At the PBEsol+DMFT level, a cadmium atom occupying an indium lattice site (CdIn) in Ni3Sn-type Ti3In (1 in 6) shows a largest persistent d-electron local moment in the paramagnet of 0.287 Bohr magnetons and a maximum instantaneous local moment of a d shell of 1.708 Bohr magnetons.
According to HSE06, OsTlO3 (R-3) (remark: doubtful: it includes the strain energy of another functional's geometry) has a ΔHf of -0.72 eV/atom.
According to PET-OMat-S (machine-learned potential), Pb substituting for In (site 2 of 2) in Gd3InO6 (R-3) (1 in 4) has a ΔE_sub of 1.73 eV.
According to r2SCAN+D3(BJ)-ATM, an arsenic atom occupying an oxygen lattice site (AsO) (3-fold site) in C4A3 (I-43m) (1 in 26) has a M_tot per cell of 1 Bohr magnetons and a maximum local spin moment of 0.409 Bohr magnetons.
At the r2SCAN+D3(BJ)-ATM level, TaNbWSi6 (Fmm2) shows a cell volume per atom of 14.0 Å³ per atom.
At the r2SCAN level, an atomically thin sheet of Pt3S2Se4 shows an electron affinity χ of 4.43 eV.
At the TM level, the (001) surface of KAt (Fm-3m) (14.4 Å film) shows an ionisation energy of 5.41 eV.
According to PBEsol, the (10-10) facet of GdPdTl (P-62m) (20.0 Å film) has an average distance from each atom to its closest neighbor of 2.863 Å, a separation of the film's two opposite outermost atomic planes of 18.18 Å and a shortest interatomic distance of 2.792 Å.
According to r2SCAN, a neutral vacant rhodium site (VRh) (site 4 of 4) in Ru2Rh9Pt (P4/mmm) (48-atom cell) has a density of states N(E) averaged over approximately EF ± 0.4 eV of 1.201 states/eV per atom.
As measured, NbO (Pm-3m) has a = 4.211 Å (cubic) and a density of 7.3 g/cm³ (X-ray). According to r2SCAN, NbO (Pm-3m) has an a-axis length of 4.217 Å, a mass per unit volume of 7.233 g/cm^3, an average distance from each atom to its closest neighbor of 2.109 Å and a mean bond length at the O site for 4-fold coordination of 2.109 Å.
At the LDA level, Cu2STe (P4mm) (remark: doubtful: it includes the strain energy of another functional's geometry) shows a ΔHf of -0.15 eV/atom.
According to BLYP, a neutral vacant aluminum site (VAl) (4-fold site) in Ba2MgAl3Ge4 (P-4m2) (30-atom cell, from the pure elements) (remark: doubtful: it includes the strain energy of another functional's geometry) has a defect formation enthalpy ΔHf of -0.65 eV.
According to r2SCAN, a neutral O interstitial in Ga5Al3N4P4 (R3m) (48-atom cell) has a largest displacement of a host atom of 0.538 Å.
According to WC, Zr3O (P-31c) has a density of states N(E) averaged over approximately EF ± 0.4 eV of 0.580 states/eV per atom.
According to PBEsol, a neutral vacant aluminum site (VAl) (site 3 of 3) in Ga2Al3As4Sb (Imm2) (30-atom cell, from the pure elements) (remark: doubtful) has a defect formation enthalpy ΔHf of 3.86 eV.
At the r2SCAN+D3(BJ) level, TaNb2WS8 (Imm2) shows a ΔHf of -1.18 eV/atom.